Relaxed structures from a DFT study of B2H6 adsorbed on Si(111), with one Cl on each top Si atom

They can include metastable forms and reference structures, such as a clean host or a free molecule. Learned potentials proposed many of the starting structures, and made any amorphous part.

A slab (B2Cl9H15Si54), relaxed in r2SCAN+rVV10 with the first 27 atoms held:
80
Lattice="11.531 0 0 -5.7655 9.9862 0 0 0 32" pbc="T T F"
H 1.921 1.11 5
H 5.765 1.11 5
H 9.609 1.11 5
H 0 4.439 5
H 3.843 4.439 5
H 7.687 4.439 5
H -1.922 7.767 5
H 1.921 7.767 5
H 5.765 7.767 5
Si 1.922 1.11 6.495
Si 5.766 1.11 6.495
Si 9.609 1.11 6.495
Si 0 4.438 6.495
Si 3.844 4.438 6.495
Si 7.687 4.438 6.495
Si -1.922 7.767 6.495
Si 1.922 7.767 6.495
Si 5.766 7.767 6.495
Si 0 0 7.28
Si 3.844 0 7.28
Si 7.687 0 7.28
Si -1.922 3.329 7.28
Si 1.922 3.329 7.28
Si 5.766 3.329 7.28
Si -3.844 6.657 7.28
Si 0 6.657 7.28
Si 3.844 6.657 7.28
Si 0 0.001 9.628
Si 3.843 0 9.627
Si 7.687 0 9.628
Si -1.921 3.329 9.629
Si 1.922 3.328 9.628
Si 5.766 3.329 9.629
Si -3.843 6.657 9.629
Si 0 6.657 9.628
Si 3.844 6.657 9.628
Si 0 2.219 10.417
Si 3.844 2.218 10.414
Si 7.688 2.219 10.416
Si -1.921 5.547 10.416
Si 1.923 5.547 10.414
Si 5.766 5.548 10.416
Si -3.843 8.876 10.415
Si 0 8.877 10.413
Si 3.845 8.876 10.414
Si 0 2.22 12.773
Si 3.844 2.218 12.769
Si 7.688 2.219 12.772
Si -1.921 5.547 12.772
Si 1.921 5.548 12.768
Si 5.767 5.547 12.771
Si -3.843 8.877 12.77
Si -0.002 8.878 12.767
Si 3.844 8.878 12.769
Si 1.922 1.109 13.542
Si 5.766 1.109 13.541
Si 9.61 1.109 13.543
Si 0.002 4.438 13.544
Si 3.844 4.437 13.536
Si 7.689 4.438 13.543
Si -1.921 7.766 13.541
Si 1.92 7.768 13.533
Si 5.766 7.767 13.538
Cl 1.924 1.109 15.603
Cl 5.767 1.107 15.602
Cl 9.612 1.1 15.605
Cl 0.013 4.443 15.605
Cl 3.844 4.421 15.601
Cl 7.688 4.438 15.604
Cl -1.919 7.767 15.603
Cl 1.915 7.77 15.595
Cl 5.776 7.772 15.603
H 3.854 6.598 17.703
H 2.019 6.002 18.352
H 3.528 8.491 18.378
B 3.173 5.978 18.638
B 4.08 7.474 18.654
H 3.728 4.962 18.911
H 5.235 7.447 18.937
H 3.398 6.854 19.592

A slab (B2Cl9H15Si54), relaxed in r2SCAN+rVV10 with the first 27 atoms held:
80
Lattice="11.531 0 0 -5.7655 9.9862 0 0 0 32" pbc="T T F"
H 1.921 1.11 5
H 5.765 1.11 5
H 9.609 1.11 5
H 0 4.439 5
H 3.843 4.439 5
H 7.687 4.439 5
H -1.922 7.767 5
H 1.921 7.767 5
H 5.765 7.767 5
Si 1.922 1.11 6.495
Si 5.766 1.11 6.495
Si 9.609 1.11 6.495
Si 0 4.438 6.495
Si 3.844 4.438 6.495
Si 7.687 4.438 6.495
Si -1.922 7.767 6.495
Si 1.922 7.767 6.495
Si 5.766 7.767 6.495
Si 0 0 7.28
Si 3.844 0 7.28
Si 7.687 0 7.28
Si -1.922 3.329 7.28
Si 1.922 3.329 7.28
Si 5.766 3.329 7.28
Si -3.844 6.657 7.28
Si 0 6.657 7.28
Si 3.844 6.657 7.28
Si 0 0 9.628
Si 3.844 -0.001 9.628
Si 7.688 -0.001 9.628
Si -1.921 3.329 9.628
Si 1.922 3.329 9.628
Si 5.766 3.328 9.628
Si -3.843 6.657 9.628
Si 0.001 6.659 9.628
Si 3.844 6.657 9.629
Si 0.001 2.219 10.415
Si 3.845 2.218 10.414
Si 7.689 2.218 10.413
Si -1.92 5.548 10.413
Si 1.922 5.548 10.414
Si 5.767 5.547 10.416
Si -3.843 8.876 10.414
Si 0.001 8.877 10.417
Si 3.845 8.876 10.414
Si 0.001 2.219 12.77
Si 3.845 2.217 12.769
Si 7.689 2.217 12.768
Si -1.919 5.549 12.767
Si 1.922 5.549 12.769
Si 5.767 5.548 12.771
Si -3.842 8.877 12.769
Si 0.001 8.877 12.774
Si 3.844 8.876 12.769
Si 1.923 1.109 13.541
Si 5.767 1.111 13.543
Si 9.611 1.109 13.541
Si 0.002 4.438 13.54
Si 3.843 4.437 13.535
Si 7.692 4.436 13.533
Si -1.921 7.766 13.542
Si 1.924 7.767 13.542
Si 5.767 7.768 13.538
Cl 1.924 1.106 15.602
Cl 5.768 1.122 15.605
Cl 9.611 1.108 15.602
Cl 0.002 4.439 15.601
Cl 3.83 4.431 15.6
Cl 7.71 4.43 15.595
Cl -1.927 7.763 15.603
Cl 1.928 7.765 15.604
Cl 5.767 7.769 15.601
H 5.773 5.251 17.716
H 7.196 6.494 18.466
B 6.072 6.144 18.631
H 6.61 3.649 18.654
B 5.719 4.433 18.742
H 5.179 6.923 18.72
H 4.595 4.085 18.904
H 6.028 5.322 19.658

A slab (B2Cl9H15Si54), relaxed in r2SCAN+rVV10 with the first 27 atoms held:
80
Lattice="11.531 0 0 -5.7655 9.9862 0 0 0 32" pbc="T T F"
H 1.921 1.11 5
H 5.765 1.11 5
H 9.609 1.11 5
H 0 4.439 5
H 3.843 4.439 5
H 7.687 4.439 5
H -1.922 7.767 5
H 1.921 7.767 5
H 5.765 7.767 5
Si 1.922 1.11 6.495
Si 5.766 1.11 6.495
Si 9.609 1.11 6.495
Si 0 4.438 6.495
Si 3.844 4.438 6.495
Si 7.687 4.438 6.495
Si -1.922 7.767 6.495
Si 1.922 7.767 6.495
Si 5.766 7.767 6.495
Si 0 0 7.28
Si 3.844 0 7.28
Si 7.687 0 7.28
Si -1.922 3.329 7.28
Si 1.922 3.329 7.28
Si 5.766 3.329 7.28
Si -3.844 6.657 7.28
Si 0 6.657 7.28
Si 3.844 6.657 7.28
Si 0.001 0 9.629
Si 3.843 -0.001 9.628
Si 7.688 0 9.628
Si -1.921 3.329 9.629
Si 1.922 3.328 9.629
Si 5.766 3.329 9.628
Si -3.843 6.658 9.628
Si 0.001 6.657 9.629
Si 3.844 6.657 9.628
Si 0.001 2.219 10.415
Si 3.845 2.218 10.414
Si 7.688 2.219 10.415
Si -1.921 5.547 10.415
Si 1.923 5.547 10.415
Si 5.767 5.548 10.414
Si -3.843 8.876 10.418
Si 0 8.876 10.414
Si 3.845 8.876 10.414
Si 0.001 2.218 12.77
Si 3.844 2.217 12.769
Si 7.688 2.219 12.771
Si -1.921 5.548 12.77
Si 1.923 5.548 12.771
Si 5.767 5.548 12.769
Si -3.844 8.876 12.774
Si -0.002 8.878 12.768
Si 3.845 8.877 12.769
Si 1.923 1.109 13.543
Si 5.767 1.109 13.541
Si 9.61 1.109 13.542
Si 0.001 4.437 13.538
Si 3.846 4.437 13.535
Si 7.689 4.438 13.542
Si -1.92 7.766 13.543
Si 1.922 7.769 13.534
Si 5.765 7.766 13.544
Cl 1.924 1.113 15.605
Cl 5.767 1.107 15.602
Cl 9.612 1.107 15.603
Cl -0.004 4.434 15.602
Cl 3.859 4.428 15.6
Cl 7.689 4.439 15.603
Cl -1.914 7.761 15.605
Cl 1.923 7.779 15.597
Cl 5.757 7.76 15.606
H 2.117 5.641 17.708
H 0.325 6.113 18.552
H 3.005 7.237 18.608
B 1.256 5.382 18.666
B 2.87 6.059 18.699
H 1.121 4.204 18.756
H 3.801 5.328 18.81
H 2.009 5.803 19.658
